DFT results

r²SCAN+rVV10 gives the band of the O-H stretch of weakly hydrogen-bonded OH bonded to two Al (the lower in wavenumber of 2 such; one mode per cell) at the reacting site after the step O-H* + MoOCl4 → O-MoOCl3* + HCl on surface-hydroxylated α-Al2O3(0001) with bridge-bonded OH at an areal density of 15.3 nm⁻² (1.4 nm² cell) (remark: such values missed their lab check in r2SCAN+rVV10; the product may have lower forms) a harmonic wavenumber of 3588 cm-1 and a harmonic wavenumber with D in place of H of 2612 cm-1. r²SCAN+rVV10 predicts that the band of the antisymmetric N-C stretch of CH3 bonded to N (mixed with the rock of CH3 bonded to N; the higher in wavenumber of 2 such; one mode per cell) at the reacting site before the step O-Hf(C5H5)(NMe2)2* → O-HfH(C5H5)(NMe2)* + MeN=CH2 (earlier: HfCp(NMe2)3 binds at O-H and loses NMe2 as HNMe2) on α-cristobalite SiO2(101) with 4.9 single silanols per nm² (1.6 nm² cell) (remark: such values missed their lab check in r2SCAN+rVV10) has a harmonic wavenumber of 1177 cm-1.